DFT results

r²SCAN on r²SCAN+rVV10 geometries gives a surface Zr atom (bonded to 6 O, and to Br of the adsorbate; 1.1 Å below the adsorbate-free surface's top heavy atom) beside intact adsorbed HBr on bare monoclinic ZrO2(-111) (coverage 0.75 per nm²) (remark: at best metastable, as a reacted form is lower) a Bader atomic charge q(Zr) in the electronic ground state of 2.62 e and a Bader charge of Zr with the core hole (hole charge included) of 2.65 e.